DFT results

With LDA on r²SCAN+rVV10 geometries, we obtain for a 180° domain wall on the (010) plane of Pca2_1 HfO2 (with the tetragonal pattern reversed and the polar layers in register, which is locally Pbca, strained across the polar axis by +3% along a and 0% along b) (remark: not checked against measurements) a wall energy of -17.7 mJ/m² and a barrier for the whole wall to move one step (with oxygen crossing the cation plane) of 226.7 mJ/m².
With DFT-r2SCAN, we obtain for a 180° domain wall on the (100) plane of Pca2_1 Hf0.5Zr0.5O2 (with the tetragonal pattern kept and the polar layers in register, cations ordered in planes that alternate along c, at -1% biaxial strain across the polar axis) (remark: not checked against measurements) a wall energy of 248.6 mJ/m², a barrier for the whole wall to move one step (with oxygen staying in its cation tetrahedron) of 94.7 mJ/m² and a change in polarization across the wall (with oxygen staying in its cation tetrahedron) of 110.7 μC/cm².
Calculations on the (31-40)-plane 180° domain wall of wz-ZnO (array of kinks spaced 3.5 cells apart on an IDB*, wall moves as the kinks move, -3% equibiaxial strain in the (0001) plane) with r²SCAN+rVV10 (remark: not checked against measurements) yield a wall energy of 249.3 mJ/m², a barrier for the whole wall to move one step of 98.3 mJ/m², a field that removes the barrier for the whole wall to move at 0 K of 23 MV/cm and a change in polarization across the wall of 198.0 μC/cm².
Calculations on the 180° domain wall on (010) in polar orthorhombic (Pca21) ZrO2 (with the tetragonal pattern kept and the polar layers shifted by half a cell, strained across the polar axis by -3% along a and 0% along b) with HSE06 on r²SCAN+rVV10 geometries (remark: not checked against measurements) yield a wall energy of 233.8 mJ/m² and a barrier for the whole wall to move one step (with oxygen staying in its cation tetrahedron) of 30.7 mJ/m².
Calculations on the (10-10)-plane 180° domain wall of wz-AlN (zigzag-type domain wall, IDB* configuration, strained biaxially by +4% transverse to the polar axis) with LDA on r²SCAN+rVV10 geometries (remark: not checked against measurements) yield a wall energy of 210.8 mJ/m² and a barrier for the whole wall to move one step of 313.6 mJ/m².